Computed values

formula; symmetry; case; theory; remark; result
quartz (SiO₂); P3₂21; Al_Si–Ge_Si center, net spin moment: 2 μB for charge +1, 1 μB for charge 0, metastable defect configuration for charge +1; HISS; "the pair isn't bound at some charges; this method missed its lab check"; "transition level above valence band (+1/0) 0.57 eV; transition level below conduction band (+1/0) 8.40 eV"
zinc-blende GaAs; F-43m; Ga on As's site next to Mg on Ga's site, in its lowest form at each charge; HSE; -; "transition level above valence band (0/-1) 0.29 eV; pressure coefficient of the transition level's height above the valence band (0/-1) -10 meV/GPa; pressure coefficient of the transition level's depth below the conduction band (0/-1) 127 meV/GPa"
triclinic ordered GeSe₀.₇₅S₀.₂₅; P1̄; point defect Pᵢ, alloy with an ordered atomic arrangement; r2SCAN+rVV10 with HSE06 band edges; "a lower state may be missing; a charge may not be stable"; "transition level above valence band (+3/+2) 0.08 eV; transition level below conduction band (+3/+2) 1.38 eV; transition level above valence band (+2/-1) 0.12 eV; transition level below conduction band (+2/-1) 1.33 eV"
α-Al₂O₃; R3̄c; Ca_Al–Hᵢ center, lowest formation energy configuration for each q; r²SCAN; not checked against measurements; "transition level above valence band (+1/0) 0.12 eV; pressure coefficient of the transition level's height above the valence band (+1/0) 2 meV/GPa; pressure coefficient of the transition level's depth below the conduction band (+1/0) 47 meV/GPa"
diamond cubic Si; Fd-3m; Sb on Si's site next to a vacancy of Si, in its lowest form at each charge; HSE; the spin is unsure; "transition level above valence band (+1/0) 0.21 eV; pressure coefficient of the transition level's height above the valence band (+1/0) -15 meV/GPa; pressure coefficient of the transition level's depth below the conduction band (+1/0) -3 meV/GPa"
cubic CaF₂ (calcium fluoride); Fm3̄m; point defect Ptᵢ; DD-RSH-CAM; "a lower state may be missing; the guest may have taken a host atom's site; spin-orbit coupling matters here, and is left out; less sure for a partly filled d or f shell; the host's gap may be too wide; this method missed its lab check"; "transition level above valence band (+3/+2) 5.10 eV; transition level below conduction band (+3/+2) 8.24 eV"
orthorhombic Si₂N₂O; Cmc2₁; point defect Ti_Si, net spin moment: 2 μB for charge -2, 1 μB for charge -3, metastable defect configuration for charge -2; r²SCAN; "one charge is never the lowest (negative U); this method missed its lab check"; "transition level above valence band (-2/-3) 3.32 eV; transition level below conduction band (-2/-3) 2.31 eV"
GaN (gallium nitride); -; Sc_Ga–Nᵢ center, spin state with total moment 1 μB for defect charge +2 and 2 μB for defect charge +1; DD-r2SCAN; -; "transition level above valence band (+2/+1) 0.61 eV; transition level below conduction band (+2/+1) 3.08 eV"
extra Co atom in OSG (SiCOH) with a CH3:Si ratio of 1:3; -; ensemble mean over amorphous models, lowest-energy site in each; r²SCAN; "not checked against measurements; the glass is a bond-switching model"; "transition level above valence band (+2/+1) 1.50 eV; transition level above valence band (+1/0) 3.92 eV; transition level above valence band (0/-1) 4.82 eV"
3C-SiC; F4̄3m; point defect Zn_Si, spin state with total moment 3 μB for defect charge +1 and 2 μB for defect charge 0; HSE; -; "transition level above valence band (+1/0) 0.35 eV; transition level below conduction band (+1/0) 1.88 eV"
zinc-blende ZnSe; F-43m; Pb on Zn's site, net spin 1 μB at charge +1 and 0 μB at charge 0; DD-r2SCAN; -; "transition level above valence band (+1/0) 1.05 eV; transition level below conduction band (+1/0) 1.76 eV"
rhombohedral perovskite LaAlO₃; -; point defect Hᵢ, spin state with total moment 1 μB for defect charge 0 and 0 μB for defect charge -1; HSE; one charge is never the lowest (negative U); "transition level above valence band (0/-1) 3.24 eV; transition level below conduction band (0/-1) 2.23 eV"